First-principles data

rev-vdW-DF2 gives an ordered monolayer of the amine C6H7N (R-NH2 → RNH2*, R = phenyl) on bare α-Al2O3(0001) (2.56 molecules per nm², 1 per cell) (remark: this kind of calculation missed its lab check; such tilts were far too large) a tail tilt angle θ from the surface normal of 55 °.